When an O atom (bonded to 1 In, 1 Ga and 1 Zn; 2.73 Å from the defect) at interstitial H (charge -1; as H on metal; nearest metals Zn at 1.6 Å, In at 2.0 Å, Zn at 2.5 Å, Zn at 2.5 Å and Ga at 3.0 Å) in amorphous InGaZnO4 is calculated with HSE06 on r²SCAN geometries (remark: such values missed their lab check; a learned potential made the glass; usually not the lowest form at this charge; the sign means little, as η is near 1), the quadrupole coupling C_Q of ¹⁷O is -4.75 MHz. When an O atom (bonded to 2 Ga and 2 Zn; 3.39 Å from the defect) at interstitial H (charge -1; as a hydroxyl; nearest metals Ga at 2.4 Å, Ga at 2.7 Å, In at 2.7 Å, Ga at 2.8 Å and Ga at 3.1 Å) in amorphous In-Ga-Zn oxide (In:Ga:Zn = 2:1:1) is calculated with DFT (r2SCAN) (remark: such values missed their lab check; a learned potential made the glass; the structure isn't a minimum in HSE06; it may ionize in a larger cell; metals trap two of the electrons, and in HSE06 such forms are almost never as stable as charge +1; the sign means little, as η is near 1), the quadrupole coupling C_Q of ¹⁷O is -2.35 MHz and the field-gradient asymmetry η is 1. When an O atom (of a hydroxyl; neighbours Ga at 1.86 Å (which has 4 O), In at 2.19 Å (6 O); H at 0.992 Å; 0.99 Å from the defect) at an O vacancy holding two H (charge +2; as one H on metal and a hydroxyl; the missing O was bonded to 1 In and 2 Ga; nearest metals Ga at 1.7 Å, Ga at 2.2 Å, In at 2.4 Å, In at 3.2 Å and Ga at 3.4 Å) in amorphous ternary oxide containing indium and gallium in a mole ratio of 3 to 1 is calculated with DFT (r2SCAN) (remark: such values missed their lab check; a learned potential made the glass; includes a lasting rearrangement of the glass; the sign means little, as η is near 1), the quadrupole coupling C_Q of ¹⁷O is 5.32 MHz and the field-gradient asymmetry η is 0.80. We ran LAK on r²SCAN geometries on an O atom (bonded to 2 In and 1 Zn at 1.92 to 2.07 Å) in amorphous In-Zn oxide (In:Zn = 2:1) (defect-free, quenched sample 1) (remark: such values missed their lab check; a learned potential made the glass) and found that its quadrupole coupling C_Q of ¹⁷O is 5.01 MHz. When an O atom (bonded to 2 In and 2 Ga; 3.31 Å from the defect) at interstitial H (charge +1; as a hydroxyl; nearest metals Ga at 2.4 Å, In at 2.5 Å, Ga at 2.6 Å, In at 2.7 Å and Ga at 2.8 Å) in amorphous In-Ga oxide (In:Ga = 1:2) is calculated with HSE06 on r²SCAN geometries (remark: such values missed their lab check; a learned potential made the glass), the quadrupole coupling C_Q of ¹⁷O is -1.18 MHz. When an O atom (bonded to 1 In, 1 Ga and 3 Zn at 1.95 to 2.46 Å) in amorphous In-Ga-Zn-O (In:Ga:Zn = 2:1:2) (sample 3, generated by quenching, no defect introduced) is calculated with LAK on r²SCAN geometries (remark: such values missed their lab check; a learned potential made the glass), the quadrupole coupling C_Q of ¹⁷O is 2.48 MHz. We ran HSE06 on r²SCAN geometries on an O atom (bonded to 4 In; 3.10 Å from the defect) at an O vacancy (charge 0; the missing O was bonded to 4 In; nearest metals In at 1.6 Å, In at 1.8 Å, In at 2.4 Å, In at 2.5 Å and In at 3.7 Å) in In$_2$O$_3$ in the amorphous state (remark: such values missed their lab check; a learned potential made the glass) and found that its quadrupole coupling C_Q of ¹⁷O is -2.43 MHz. We ran DFT (r2SCAN) on an O atom (bonded to 2 Ga and 1 Zn at 1.82 to 2.00 Å) in amorphous In-Ga-Zn-O (In:Ga:Zn = 1:2:1) (sample 4, generated by quenching, no defect introduced) (remark: such values missed their lab check; a learned potential made the glass) and found that its quadrupole coupling C_Q of ¹⁷O is 5.22 MHz and its field-gradient asymmetry η is 0.70. We ran HSE06 on r²SCAN geometries on an O atom (bonded to 2 In and 2 Zn at 1.99 to 2.18 Å) in amorphous In-Ga-Zn-O (In:Ga:Zn = 5:1:3) (sample 1, generated by quenching, no defect introduced) (remark: such values missed their lab check; a learned potential made the glass) and found that its quadrupole coupling C_Q of ¹⁷O is -1.95 MHz. We ran HSE06 on r²SCAN geometries on an O atom (bonded to 2 Ga and 1 Zn; 3.68 Å from the defect) at an O vacancy holding two H (charge 0; as two H on metals; the missing O was bonded to 4 In; nearest metals In at 2.1 Å, In at 2.2 Å, In at 2.6 Å, In at 2.6 Å and In at 3.3 Å) in amorphous In-Ga-Zn oxide (In:Ga:Zn = 4:2:3) (remark: such values missed their lab check; a learned potential made the glass) and found that its quadrupole coupling C_Q of ¹⁷O is 6.01 MHz. We ran LAK on r²SCAN geometries on an O atom (bonded to 4 In; 3.79 Å from the defect) at interstitial H (charge -1; as a hydroxyl; nearest metals In at 2.6 Å, Zn at 2.6 Å, In at 2.7 Å, In at 2.8 Å and Zn at 2.9 Å) in amorphous In-Ga-Zn-O (In:Ga:Zn = 10:1:1) (remark: such values missed their lab check; a learned potential made the glass; it may ionize in a larger cell; metals trap two of the electrons, and in HSE06 such forms are almost never as stable as charge +1) and found that its quadrupole coupling C_Q of ¹⁷O is 2.06 MHz. We ran LAK on r²SCAN geometries on an O atom (bonded to 2 In and 1 Ga at 1.86 to 2.13 Å) in amorphous In-Ga-Zn-O (In:Ga:Zn = 1:1:2) (sample 2, generated by quenching, no defect introduced) (remark: such values missed their lab check; a learned potential made the glass) and found that its quadrupole coupling C_Q of ¹⁷O is 5.32 MHz. When an O atom (bonded to 1 Ga and 2 Zn; 3.40 Å from the defect) at interstitial H (charge +1; as a hydroxyl; nearest metals Zn at 2.4 Å, Zn at 2.6 Å, Zn at 2.6 Å, Zn at 2.6 Å and Zn at 2.7 Å) in amorphous Ga-Zn oxide (Ga:Zn = 1:5) is calculated with LAK on r²SCAN geometries (remark: such values missed their lab check; a learned potential made the glass), the quadrupole coupling C_Q of ¹⁷O is -4.44 MHz. When an O atom (bonded to 2 Ga and 1 Zn; 3.25 Å from the defect) at interstitial H (charge +1; as a hydroxyl; nearest metals In at 2.6 Å, In at 2.6 Å, In at 3.0 Å, Ga at 3.2 Å and In at 3.8 Å) in amorphous In-Ga-Zn-O (In:Ga:Zn = 3:1:1) is calculated with LAK on r²SCAN geometries (remark: such values missed their lab check; a learned potential made the glass), the quadrupole coupling C_Q of ¹⁷O is 3.19 MHz. We ran HSE06 on r²SCAN geometries on an O atom (bonded to 2 Ga; to 2 Ga and 1 Zn without the defect; 1.43 Å from the defect) at interstitial H (charge -1; as a hydroxyl; nearest metals Zn at 2.3 Å, Zn at 2.4 Å, Ga at 2.6 Å, Ga at 2.6 Å and Ga at 2.9 Å) in amorphous ternary oxide containing gallium and zinc in a mole ratio of 1 to 2 (remark: such values missed their lab check; a learned potential made the glass; metals trap two of the electrons, and in HSE06 such forms are almost never as stable as charge +1) and found that its quadrupole coupling C_Q of ¹⁷O is -5.83 MHz. We ran LAK on r²SCAN geometries on an O atom (bonded to 1 In and 2 Ga; 3.47 Å from the defect) at interstitial H (charge +1; as a hydroxyl; nearest metals In at 2.7 Å, Ga at 2.7 Å, In at 2.7 Å, Ga at 2.8 Å and In at 2.9 Å) in amorphous ternary oxide containing indium and gallium in a mole ratio of 1 to 1 (remark: such values missed their lab check; a learned potential made the glass; includes a lasting rearrangement of the glass) and found that its quadrupole coupling C_Q of ¹⁷O is 5.00 MHz.